Computed values

r2SCAN+rVV10 predicts that HNMe2 adsorbed on TiN(111), with a full layer of O in the places of the next N (associative (non-dissociative) adsorption at 1.08 nm⁻²) (remark: an idealized termination; a bond of the surface opens) has a shortest bond from adsorbate N to surface Ti of 2.18 Å, a largest change in C-N bond length on adsorption of 0.024 Å and a largest change in C-H bond length on adsorption of -0.010 Å.